DFT results

We ran r2SCAN+rVV10 with HSE06 band edges on CsCl(110) grown on NaF(100) and found that its valence offset (film less substrate) is 2.11 eV and its conduction offset (film less substrate) is -0.13 eV.
When Pt(001) on Sc2O3(110) (bixbyite structure) is calculated with r2SCAN+rVV10, the spacing is 2.08 Å.
When an IrSn2 contact to 6H-SiC(000-1) is calculated with r2SCAN with HSE06 band edges (remark: this method failed its lab check), the electron barrier is 1.20 eV and the hole barrier is 1.71 eV.
When Si2CN4(100) on TiAl(101) is calculated with r2SCAN+rVV10 (remark: this method missed its lab check), the static permittivity of the film's bulk crystal along the normal is 5.17 and the electronic permittivity of the film's bulk crystal along the normal is 2.85.
We ran r2SCAN+rVV10 on P21/m In6S7(101) on P4mm PbTiO3(100) and found that its work of separation is 0.60 J/m², its shortest distance across is 2.16 Å and its interface dipole is 0.65 eV.
We ran r2SCAN+rVV10 with HSE06 band edges on a MoSi2N4/MoSTe van der Waals heterostructure and found that its electron barrier from the lower sheet into the upper is -0.382 eV.
When a Zr contact to diamond(111) is calculated with r2SCAN with HSE06 band edges (remark: this method failed its lab check), the electron barrier is 4.06 eV and the hole barrier is 1.24 eV. In the lab, Zr on C (diamond) shows a Schottky barrier for holes of 0.9 eV (single crystal, (100) face, p-type, oxygen-terminated surface, 2 A Zr, UPS).
We ran r2SCAN+rVV10 on the baddeleyite-structured ZrO2(−111)–Ag(001) interface (remark: this method failed a lab check: a work of adhesion's change between two substrates) and found that its work of separation is 0.77 J/m², its work of adhesion (at most twice the metal's surface energy) is 0.77 J/m² and its contact angle is 114 degrees. In experiments on Ag on ZrO2, the work of adhesion is 0.43 J/m² (liquid metal).
When the La-terminated La2SiO5(010)–K(110) interface is calculated with r2SCAN+rVV10 with HSE06 band edges, the electron barrier is 1.34 eV.
We ran r²SCAN on P_Ge or P_Si substitutional defect at the Ti5Si3(0001)/Si0.5Ge0.5(111) interface (sheet concentration of 1.88×10¹⁴ atoms/cm²) (remark: another sort of site lies lower; an idealized interface; this method failed its lab check) and found that its shift of the electron barrier (doped less clean) is -0.03 eV.
When the Ta3N5(110)–Ir(111) interface is calculated with r2SCAN+rVV10 with HSE06 band edges, the electron barrier is 0.89 eV.
When CuInSe2(110) on AlGaAs2(100) [zincblende (110)] is calculated with r2SCAN+rVV10, the work of separation is 1.55 J/m², the shortest distance across is 2.33 Å and the interface dipole is 0.02 eV.